Calculated properties

1. methylated amorphous SiO$_2$ with 2.8 Si-CH$_3$/nm² and 1.4 OH/nm² (model of SiOCH), butanal adsorbed, in-plane cell area 1.45 nm²: r2SCAN+rVV10 (remark: one patch of a glass that a learned potential made; the slab may have a lower form) change in the surface-normal dipole moment per cell on adsorption, positive if its positive end is on the vacuum side 0.13 e Å, ZPVE contribution to the adsorption energy 0.05 eV, harmonic entropy change of adsorption, ΔS$_{ads}$(250 °C, 1 bar) -175 J/(mol K)